Simulation summary

KCuTe (P4/nmm) was studied in r2SCAN+rVV10, where its magnetic moment equals 0.00 μB/atom. LiHfAl6 (Fm-3m) was studied in r²SCAN, where its magnetic moment equals 0.00 μB/atom. Ag24CuSb7O32 (P1) was studied in r²SCAN, where its magnetic moment equals 0.00 μB/atom. Within r²SCAN, Co8Ni (I4/mmm) is found to have a magnetic moment of 1.73 μB/atom. Within r²SCAN, Ti6BAs2 (P-62m) is found to have a magnetic moment of 0.00 μB/atom. Sc2Rh5P2 (P4/mmm) was studied in r²SCAN, where its magnetic moment equals 0.00 μB/atom. Within r²SCAN, IrZnIn (Pmmm) is found to have a magnetic moment of 0.00 μB/atom. Within r2SCAN+rVV10, BeSO4 (I-4) is found to have a magnetic moment of 0.00 μB/atom. Within r2SCAN+rVV10, In4GeSb2Te (I-42m) is found to have a magnetic moment of 0.00 μB/atom. Cu8Ga7IrO16 (P1) was studied in r²SCAN (remark: the magnetic order is undecided), where its magnetic moment equals 0.06 μB/atom. α-Sr2VO4 (I4/mmm) was studied in r²SCAN (remark: the magnetic order is undecided), where its magnetic moment equals 0.14 μB/atom. Within r2SCAN+rVV10, Cu2HgSnSeS3 (Cm) is found to have a magnetic moment of 0.00 μB/atom. Within r²SCAN, Ta5NbC4 (C2/m) is found to have a magnetic moment of 0.00 μB/atom. Within r2SCANh, CrAl35As18P18 (Pm) (remark: the magnetic order is undecided) is found to have a magnetic moment of 0.04 μB/atom. cubic SrGeO3 was studied in r²SCAN, where its magnetic moment equals 0.00 μB/atom. Ta16GeC8As7 (P-6m2) was studied in r²SCAN, where its magnetic moment equals 0.00 μB/atom.